m-HfO₂, aluminum dopant on a hafnium site complexed with an interstitial hydrogen atom, charge +1, spin 1/2, about C1 symmetry, nucleus: Hf with 7 O at 2.02 to 2.25 Å, 2.2 Å from the atom with the most spin by r2SCAN on HSE06 geometries (remark: a lower, rearranged state exists; the isotropic part lacks core polarization) → isotropic hyperfine coupling constant of ¹⁷⁷Hf -13.0 MHz, axial hyperfine constant b of hafnium-177 with A∥ = a + 2b 0.70 MHz